According to r2SCAN, the (010) surface of Hf3ZrO (space group P-1) has a surface energy per unit area of 2.03 J/m².
At the r2SCAN level, the Zr₂Al₄C₅ (0001) surface (space group R3̄m) shows a surface energy per unit area of 1.19 J/m².
According to r2SCAN+rVV10, the SbTe₅ (011) surface (space group P2/m) (remark: perhaps lowered by a distortion) has a surface energy per unit area of 0.32 J/m².
According to r2SCAN, the Sr₃Zn₂ (041) surface (space group Cmmm) has a surface energy per unit area of 0.49 J/m².